Calculated properties

thermal ALD of Ni on Ni(111) from Ni[CH3C(NCH3)2]2, then H2O2 (doses: 10 Pa for 2 s then 100 Pa for 10 s, with 5 s purges, Me-amd: N,N'-dimethylacetamidinate) was studied in a mean-field microkinetic model on rev-vdW-DF2 (worse than guessing on published processes) (remark: this model missed its lab check; may miss an oxide, with no Hubbard U; the model has no sink for the precursor's carbon, so any that stays limits growth; rests on which adsorbates are assumed to crowd each other; the precursor may go on decomposing, so the real window may end far lower; the film may be impure), where its lowest temperature of the ALD window (scanned from 50 to 400 °C) equals 300 °C.